the elementary step Ru(C2H4)Cl(CO)3* + * → RuCl(CO)3* + C2H4* on Ru(0001) was studied in harmonic transition-state theory on rev-vdW-DF2 (remark: this method missed its lab check on barriers; a ligand is bound by another atom than usual; only an estimate, as no saddle converged), where its 200 °C forward rate constant, log10(k/s⁻¹) equals 5.3, its 300 °C forward rate constant, log10(k/s⁻¹) equals 6.9 and its 400 °C forward rate constant, log10(k/s⁻¹) equals 8.0.

gaseous SiClBr2 (name: dibromochlorosilyl radical) was studied in B2GP-PLYP-D3(BJ)//ωB97X-D3(BJ) (remark: not checked against measurements), where its vertical ionization energy equals 8.79 eV, its VEA equals 2.01 eV, its EA (adiabatic) equals 2.99 eV and its first VDE of the corresponding monoanion equals 3.73 eV.

Within HSE06-D3(BJ)//r2SCAN+rVV10, the reaction AsH3(g) → AsH2* + H* (dissociative adsorption) at the two atoms of one dimer (bare Si and bare Si) on clean Si(001)-2×1, with one Sn atom in the nearest like top site that isn't bonded to the site (2.36 nm² cell) (remark: not checked against measurements; the adsorbed state is at another site) is found to have an E_ads of the unreacted molecule (negative = bound) of -1.19 eV.

a 3-layer stack of InSe in AbbA CaaC AccA stacking (site order: bottom to top, uppercase = anion) was studied in r2SCAN+rVV10, where its a (fixed at the monolayer value) equals 4.005 angstrom.